tetragonal TaNbMoRh (P4mm) by WC -> density of states within about 0.2 eV of the Fermi level 0.755 states/eV per atom, mean Fermi velocity 3.906 10⁵ m/s
tetragonal Ti3Nb2Cu (P4/mmm) by DFT (r2SCAN) -> density of states within about 0.2 eV of the Fermi level 1.470 states/eV per atom, Drude plasma energy (mean over directions) 5.128 eV, Drude plasma energy (in the basal plane) 5.955 eV, Drude plasma energy (along c) 2.821 eV, resistivity times mean free path, ρλ (mean over directions) 6.465 10⁻¹⁶ Ω m², resistivity times mean free path, ρλ (in the basal plane) 4.814 10⁻¹⁶ Ω m²
monoclinic VNi (P2_1/m), [010] axis strained uniaxially by -0.8% by HSE12s -> density of states within about 0.2 eV of the Fermi level 0.828 states/eV per atom, mean Fermi velocity 3.711 10⁵ m/s, energy relative to the unstrained cell 0.564 meV/atom, uniaxial stress, positive in tension -2.128 GPa
monoclinic WTi2C3 (Cm) by DFT (PBEsol) -> density of states within about 0.2 eV of the Fermi level 0.570 states/eV per atom, Drude plasma energy (mean over directions) 2.287 eV, resistivity times mean free path, ρλ (mean over directions) 20.42 10⁻¹⁶ Ω m²
orthorhombic PbSi4C (Imm2), [010] axis strained uniaxially by -1.2% by HISS -> density of states within about 0.2 eV of the Fermi level 0.217 states/eV per atom, energy relative to the unstrained cell 1.174 meV/atom, uniaxial stress, positive in tension -1.631 GPa
tetragonal Rh2PdSi2 (P4/mbm) by r²SCAN+rVV10 -> density of states within about 0.2 eV of the Fermi level 0.371 states/eV per atom
tetragonal Ti3Mo2Pt (P4/mmm), under an applied pressure of 2 GPa by HISS -> density of states within about 0.2 eV of the Fermi level 0.802 states/eV per atom
tetragonal PbCd4SeTe4 (I4/mmm), lattice fixed to that of PbSn4SeTe4 by DFT (PBEsol) -> density of states within about 0.2 eV of the Fermi level 0.402 states/eV per atom
TiV2Ga4 (I4/mmm) by DFT (r2SCAN) -> density of states within about 0.2 eV of the Fermi level 0.376 states/eV per atom
monoclinic HfTaWMo (Pm), lattice fixed to that of TiTaWMo by DFT (r2SCAN) -> density of states within about 0.2 eV of the Fermi level 0.865 states/eV per atom, mean Fermi velocity 4.825 10⁵ m/s, Drude plasma energy (mean over directions) 6.733 eV, resistivity times mean free path, ρλ (mean over directions) 6.763 10⁻¹⁶ Ω m²
tetragonal WMn2Pt (P4/mmm), uniaxial [110] strain of +1.6%, laterally clamped by WC -> density of states within about 0.2 eV of the Fermi level 0.827 states/eV per atom, mean Fermi velocity 3.644 10⁵ m/s, spin polarisation near the Fermi level -37.01 %, largest spin moment on one atom 1.345 μB
NbCoNiAl (F-43m), at 6 GPa by mBEEF -> density of states within about 0.2 eV of the Fermi level 0.632 states/eV per atom, mean Fermi velocity 3.117 10⁵ m/s, spin polarisation near the Fermi level -50.84 %, largest spin moment on one atom 1.416 μB
rhombohedral BaCaPtGa (R3m) by TM -> density of states within about 0.2 eV of the Fermi level 0.964 states/eV per atom
tetragonal AuInSb (P4/nmm) by DFT (PBEsol) -> density of states within about 0.2 eV of the Fermi level 0.340 states/eV per atom, Drude plasma energy (mean over directions) 6.321 eV, Drude plasma energy (along c) 6.069 eV, resistivity times mean free path, ρλ (mean over directions) 13.67 10⁻¹⁶ Ω m², resistivity times mean free path, ρλ (in the basal plane) 13.30 10⁻¹⁶ Ω m², resistivity times mean free path, ρλ (along c) 14.45 10⁻¹⁶ Ω m²
NiCu2In4 (R-3m) by r²SCAN-L -> density of states within about 0.2 eV of the Fermi level 0.441 states/eV per atom
SrCaPd2Zn (Imm2) by DFT (PBEsol) -> density of states within about 0.2 eV of the Fermi level 0.414 states/eV per atom, shear modulus (Hill average) 28.32 GPa, Young's modulus (Hill average) 74.08 GPa, Poisson's ratio (Hill average) 0.308, longitudinal speed of sound in a polycrystal 4.078 km/s, transverse speed of sound in a polycrystal 2.147 km/s
hexagonal CoSn (P6_3/mmc) by WC -> density of states within about 0.2 eV of the Fermi level 0.980 states/eV per atom, mean Fermi velocity 3.191 10⁵ m/s
L11 PtCu, (11-20) biaxial strain, ε_∥ = +4.5%, ε_⊥ = 0 by DFT (PBEsol) -> density of states within about 0.2 eV of the Fermi level 0.472 states/eV per atom, mean Fermi velocity 6.985 10⁵ m/s, energy relative to the unstrained cell 76.42 meV/atom, mean in-plane stress, positive in tension 17.93 GPa
tetragonal Ti2Au (I4/mmm) by OFR2 -> density of states within about 0.2 eV of the Fermi level 0.462 states/eV per atom, mean Fermi velocity 3.815 10⁵ m/s
Pd4S (P-421c), +3.6% uniaxial strain along [100], other dimensions held by r²SCAN+SOC -> density of states within about 0.2 eV of the Fermi level 0.544 states/eV per atom, energy relative to the unstrained cell 12.27 meV/atom, uniaxial stress, positive in tension 6.967 GPa
trigonal HfZrSe3Te (P3m1), uniaxial [1-100] strain of -2.25%, laterally clamped by SCAN -> density of states within about 0.2 eV of the Fermi level 0.168 states/eV per atom
trigonal W2TiSe4Te2 (P3m1) by vdW-DF3-opt2 -> density of states within about 0.2 eV of the Fermi level 0.478 states/eV per atom
hexagonal Mg3PtAl3Si2 (P-62m) by DFT-LDA -> density of states within about 0.2 eV of the Fermi level 0.231 states/eV per atom
cubic ZrIrZnIn (F-43m), [110] axis strained uniaxially by +1% by optB88-vdW -> density of states within about 0.2 eV of the Fermi level 0.271 states/eV per atom, mean Fermi velocity 2.726 10⁵ m/s, energy relative to the unstrained cell 0.076 meV/atom, uniaxial stress, positive in tension 0.203 GPa
orthorhombic TaNbP2 (Pmm2), (010) in-plane biaxial strain of +0.75% by optPBE-vdW -> density of states within about 0.2 eV of the Fermi level 0.118 states/eV per atom, energy relative to the unstrained cell 1.668 meV/atom, mean in-plane stress, positive in tension 2.325 GPa
rock-salt gallium telluride, (001) in-plane biaxial strain of +2.25% by optPBE-vdW -> density of states within about 0.2 eV of the Fermi level 0.496 states/eV per atom, mean Fermi velocity 9.143 10⁵ m/s, energy relative to the unstrained cell 5.549 meV/atom, mean in-plane stress, positive in tension 1.542 GPa
tetragonal La3FeSb (P4mm) by hybrid DFT (HSE06) -> density of states within about 0.2 eV of the Fermi level 0.641 states/eV per atom, shear modulus (Hill average) 27.20 GPa, Young's modulus (Hill average) 68.41 GPa, elastic constant C11 65.35 GPa, elastic constant C12 37.97 GPa, elastic constant C13 28.28 GPa
rhombohedral Nb2Mo3 (R-3m), under an applied pressure of 6 GPa by r²SCAN+D3(BJ) -> density of states within about 0.2 eV of the Fermi level 0.534 states/eV per atom
Y3CuZn2 (P-3m1) by WC -> density of states within about 0.2 eV of the Fermi level 1.036 states/eV per atom
cubic Mn6AlGaN2 (Fm-3m) by DFT-LDA -> density of states within about 0.2 eV of the Fermi level 0.955 states/eV per atom, spin polarisation near the Fermi level -19.64 %, largest spin moment on one atom 1.180 μB
hexagonal Sc3PtGa2Al3 (P-62m) by HSE12s+SOC -> density of states within about 0.2 eV of the Fermi level 0.190 states/eV per atom
tetragonal Zr2PdPtCu2In2 (P-4m2) by DFT (PBEsol) -> density of states within about 0.2 eV of the Fermi level 0.409 states/eV per atom